Calculated properties

BiGaZrO5 in Cc by r2SCAN+rVV10 → crystal density 6.82 g/cm³, energy relative to competing phases 71 meV atom⁻¹, crystal binding energy relative to isolated atoms 5.68 eV atom⁻¹
VCu3P2 in P21, monoclinic by r2SCAN+rVV10 → crystal density 6.62 g/cm³, energy relative to competing phases 54 meV atom⁻¹, crystal binding energy relative to isolated atoms 4.39 eV atom⁻¹, total DOS at the Fermi energy 0.33 per eV per atom
Co2GaF7 in C2221, orthorhombic by r2SCAN+U → formation energy -2.56 eV atom⁻¹
Na2CdSiO4 in I-42m, tetragonal, (110)-oriented surface by r2SCAN meta-GGA → surface energy 0.82 J/m²
IrO3 in R-3c by r2SCAN+rVV10 → magnetic moment 0.00 Bohr magnetons per atom
zinc-blende HgSe in F-43m by r2SCAN+rVV10 → crystal density 8.00 g/cm³, energy relative to competing phases 24 meV atom⁻¹, crystal binding energy relative to isolated atoms 1.95 eV atom⁻¹, total DOS at the Fermi energy 0.01 per eV per atom [observed: density = 8.266 g/cm³ (tiemannite), cohesive energy = 344 kJ/mol (heats of formation)]
Sc5Pt2Bi in I4/mcm, tetragonal by r2SCAN meta-GGA → modulus of rigidity (G) 17 GPa, Young modulus 46 GPa
NbMnB in P-62m, hexagonal by r2SCAN meta-GGA → formation energy -0.50 eV atom⁻¹
BaLaMnF7 in P21 by r2SCAN+U → formation energy -3.92 eV atom⁻¹
Ti2O in Pnnm, orthorhombic by r2SCAN meta-GGA → incompressibility 197 GPa
Al2Ge3N4 in P21 by r2SCAN meta-GGA → crystal density 4.56 g/cm³, energy relative to competing phases 72 meV atom⁻¹, crystal binding energy relative to isolated atoms 4.94 eV atom⁻¹
NdVAsO in P4/nmm, tetragonal by r2SCAN meta-GGA (remark: 4f moments left out) → magnetic moment 0.00 Bohr magnetons per atom
Hg2CdI4 in I-42m, tetragonal by r2SCAN+rVV10 → cell volume per atom 44.9 A^3/atom
Re2RuZn2P3 in Pmc21, orthorhombic by r2SCAN+rVV10 → cell volume per atom 13.9 A^3/atom
Co4RhGa8 in P4/mmm, tetragonal by r2SCAN meta-GGA → modulus of rigidity (G) 70 GPa, Young modulus 178 GPa
MgMo2O7 in P21/c, monoclinic, (11-2)-oriented surface by r2SCAN+rVV10 (remark: perhaps lowered by a distortion) → surface energy 0.46 J/m²